First-principles data

[r2SCAN+rVV10//rev-vdW-DF2] Rh(acac)2(ads) on Rh(111) at a precoverage of 23.5 B nm⁻², 1.57 nm² cell, acac: acetylacetonate (remark: the same calculation in rev-vdW-DF2 missed its lab check on clean surfaces; the surface itself rearranges; the layer rearranges into a higher form than its reference, and a lower one may exist; the layer has a lower arrangement that the search missed; the search may have missed a lower arrangement of the layer; the slab's lower magnetic state isn't used): formation energy taking Rh(s), CH₄(g), H₂O(g) and H₂(g) as the reference states = 8.52 eV
[rev-vdW-DF2] TiF₂ adsorbate on a Si/Ti-terminated (131) slab of C54-type TiSi₂ (bulk axes a < b < c) (remark: this method missed its lab check): ΔEf (vs. Ti(s), HF(g), H₂(g)) = -5.19 eV
[DD-PBE0] O_i defect in amorphous In-Ga-Zn oxide, cation ratio In:Ga:Zn = 3:2:1, at a site where it rests at charge 0 as a peroxide ion, with O bonded to Zn at 2.10 Å, In at 2.13 Å, In at 2.37 Å, and O bonded to Ga at 2.08 Å, In at 2.27 Å, In at 2.58 Å, Fermi level at the conduction band minimum, against ½O2 (remark: a learned potential made the glass; not checked against measurements, and a related check on crystals missed; one site in one model): formation energy at charge 0 = 1.02 eV, formation energy at charge -2 = -1.20 eV
[optB88-vdW//rev-vdW-DF2] Cu(111) with adsorbed CH₂NCHC(CH₂)O (remark: the same calculation in rev-vdW-DF2 missed its lab check): ΔE_form (ref. CH₄(g), NH₃(g), H₂O(g), H₂(g)) = 5.74 eV